When an In atom (bonded to 5 O; 2.60 Å from the defect) at an O vacancy with one H 2.5 Å away (charge -1; as H on metal; the missing O was bonded to 2 In, 1 Ga and 1 Zn; the metals nearest to the vacant site are In at 1.6 Å, Ga at 1.7 Å, Zn at 2.3 Å, In at 2.6 Å and In at 3.5 Å) in amorphous In-Ga-Zn oxide (In:Ga:Zn = 2:3:1) is calculated with LAK on r2SCAN geometries (remark: such values missed their lab check, which had only other elements; a learned potential made the glass; metals trap two of the electrons, and in HSE06 such forms are almost never as stable as charge +1), the quadrupole coupling C_Q of ¹¹⁵In is -208 MHz.

We ran LAK on r2SCAN geometries on an In atom (bonded to 5 O at 2.07 to 2.23 Å) (the higher in coupling of 2 such) in amorphous 2:1:2 indium-gallium-zinc oxide (defect-free, quenched sample 5) (remark: such values missed their lab check, which had only other elements; a learned potential made the glass) and found that its quadrupole coupling C_Q of ¹¹⁵In is 269 MHz.

When an In atom (neighbours O at 2.08, 2.10, 2.17, 2.18, 2.26 and 2.27 Å; nearest metal Zn at 3.01 Å; 2.6 Å from the defect) at interstitial H (charge +1; as a hydroxyl; nearest metals In at 2.6 Å, In at 2.6 Å, Zn at 2.7 Å, In at 2.8 Å and In at 3.3 Å) in amorphous In-Ga-Zn oxide (In:Ga:Zn = 10:1:1) is calculated with HSE06 on r2SCAN geometries (remark: such values missed their lab check, which had only other elements; a learned potential made the glass), the quadrupole coupling C_Q of ¹¹⁵In is -216 MHz and the field-gradient asymmetry η is 0.43.

We ran LAK on r2SCAN geometries on an In atom (bonded to 5 O; to 6 O without the defect; 2.92 Å from the defect) at interstitial H (charge +1; as a hydroxyl; nearest metals Ga at 2.4 Å, Ga at 2.6 Å, Ga at 2.6 Å, In at 2.6 Å and In at 2.9 Å) in amorphous 3:2:1 indium-gallium-zinc oxide (remark: such values missed their lab check, which had only other elements; a learned potential made the glass) and found that its quadrupole coupling C_Q of ¹¹⁵In is 211 MHz.